Computed values

[PBEsol] InGa3Al2N6 (Cm), uniaxial strain ∥ [100]: +2%: d_max from In to its first coordination shell = 2.142 angstrom, average Poisson strain = -0.530 %
[PBE] ordered In0.5Al0.5As0.25P0.25Sb0.5 (Pmm2): d_max from In to its first coordination shell = 2.806 angstrom
[PBEsol] Au2Ag3In3 (Pmm2), uniaxial strain ∥ [100]: -4.5%: d_max from In to its first coordination shell = 3.168 angstrom, average Poisson strain = 2.142 %
[PBE] ordered InP0.25As0.5Sb0.25 (Amm2), uniaxial strain ∥ [010]: -0.8%: d_max from In to its first coordination shell = 2.807 angstrom, average Poisson strain = 0.216 %
[r2SCAN] ordered In0.5Al0.5GaO3 (Cm), uniaxial strain ∥ [100]: +1.2%: d_max from In to its first coordination shell = 2.059 angstrom, average Poisson strain = -2.734 %
[PBE] ordered In0.5Ga0.5N (Cm), uniaxial strain ∥ [100]: -0.8%: d_max from In to its first coordination shell = 2.202 angstrom, average Poisson strain = 0.215 %
[PBE] Sc2AlIn3N6 (P1), (010) biaxial strain, ε = -0.75%: d_max from In to its first coordination shell = 2.219 angstrom, ε_zz (z normal to the (010) plane) = 0.732 %
[PBE] ordered InP0.4As0.6 (Imm2), (010) biaxial strain, ε = -1%: d_max from In to its first coordination shell = 2.670 angstrom, ε_zz (z normal to the (010) plane) = 0.685 %
[PBE] In3GaTe2Se2 (F222), -1.5% biaxial strain in the (010) plane: d_max from In to its first coordination shell = 3.502 angstrom, ε_zz (z normal to the (010) plane) = 0.992 %
[PBE] SrGa2In2 (Imm2), -0.8% biaxial strain in the (010) plane: d_max from In to its first coordination shell = 2.924 angstrom, ε_zz (z normal to the (010) plane) = 0.789 %
[r2SCAN] InGaAsSb (Pmm2), +0.75% biaxial strain in the (010) plane: d_max from In to its first coordination shell = 2.799 angstrom, ε_zz (z normal to the (010) plane) = -0.427 %
[PBEsol] Fe3Co6InAl2 (Immm), (001) biaxial strain, ε = -3.6%: d_max from In to its first coordination shell = 2.846 angstrom, ε_zz (z normal to the (001) plane) = 2.496 %
[PBEsol] In5GaSb6 (Pm), uniaxial strain ∥ [010]: +2.4%: d_max from In to its first coordination shell = 2.852 angstrom, average Poisson strain = -0.697 %
[PBEsol] ordered In0.25Ga0.25Al0.5Sb (Cm), uniaxial strain ∥ [001]: +1%: d_max from In to its first coordination shell = 2.812 angstrom, average Poisson strain = -0.270 %
[PBEsol] CuIn2 (Amm2), at 1.5 GPa: d_max from In to its first coordination shell = 3.281 angstrom, volumetric strain = -2.489 %
[r2SCAN] ordered In0.625Ga0.125Al0.25N (Cm), (001) biaxial strain, ε = -1.2%: d_max from In to its first coordination shell = 2.220 angstrom, ε_zz (z normal to the (001) plane) = 0.966 %
[PBE] ordered In0.5Ga0.5P0.5Sb0.5 (Pmm2): d_max from In to its first coordination shell = 2.802 angstrom
[PBEsol] ordered In0.5Ga0.25Al0.25Sb (Pmm2), (001) biaxial strain, ε = -1%: d_max from In to its first coordination shell = 2.795 angstrom, ε_zz (z normal to the (001) plane) = 1.055 %
[PBE] Sr2InSbN4 (C2/m), +1.5% biaxial strain in the (001) plane: d_max from In to its first coordination shell = 2.438 angstrom, ε_zz (z normal to the (001) plane) = -1.063 %
[PBEsol] InCuO (Aem2): d_max from In to its first coordination shell = 2.564 angstrom
[PBE+D3(BJ)] monoclinic indium(II) selenide, (010) biaxial strain, ε = +2.25%: d_max from In to its first coordination shell = 2.851 angstrom, ε_zz (z normal to the (010) plane) = -1.359 %
[PBEsol] In3AsSb2 (Imm2): d_max from In to its first coordination shell = 2.824 angstrom
[PBE] indium pyrosilicate (In2Si2O7) (C2/m), (100) biaxial strain, ε = +1.5%: d_max from In to its first coordination shell = 2.285 angstrom, ε_zz (z normal to the (100) plane) = -1.295 %
[PBEsol] InAl3O6 (Cm), -1.6% biaxial strain in the (001) plane: d_max from In to its first coordination shell = 2.105 angstrom, ε_zz (z normal to the (001) plane) = 1.506 %
[PBE] ordered Sc0.75In0.25N (Cmmm), uniaxial strain ∥ [001]: -1%: d_max from In to its first coordination shell = 2.365 angstrom, average Poisson strain = 0.214 %
[PBE] In4GaSb5 (Cm), -2.4% biaxial strain in the (001) plane: d_max from In to its first coordination shell = 2.865 angstrom, ε_zz (z normal to the (001) plane) = 2.030 %
[r2SCAN] ordered In0.75Ga0.25 (Cmmm): d_max from In to its first coordination shell = 3.289 angstrom
[PBE+D3(BJ)] In3Se2S (Cm), +1.5% biaxial strain in the (001) plane: d_max from In to its first coordination shell = 2.800 angstrom, ε_zz (z normal to the (001) plane) = -1.215 %
[PBEsol] ordered In0.5Ga0.5Sb (Cm), (100) biaxial strain, ε = +2.4%: d_max from In to its first coordination shell = 2.861 angstrom, ε_zz (z normal to the (100) plane) = -1.327 %
[PBE] thortveitite-type In2Ge2O7 (C2/m), at 10 GPa: d_max from In to its first coordination shell = 2.199 angstrom, volumetric strain = -6.914 %
[PBEsol] In2GaAl2P5 (Cm), +0.75% biaxial strain in the (100) plane: d_max from In to its first coordination shell = 2.552 angstrom, ε_zz (z normal to the (100) plane) = -0.528 %
[r2SCAN] AuAg7InSn (Pm), uniaxial strain ∥ [001]: -0.8%: d_max from In to its first coordination shell = 3.165 angstrom, average Poisson strain = 0.338 %